gaseous [LuH3]2
functional: PBE0-D3(BJ)
minimum Lu-H distance from the central atom to a ligand: 1.951 angstrom
longest lutetium-hydrogen distance from centre to ligand: 2.087 angstrom
IAO atomic charge at the Lu center: 0.94 e
atoms-in-molecules (AIM) charge of the central Lu atom: 1.90 e
internuclear distance between the central atoms: 2.674 angstrom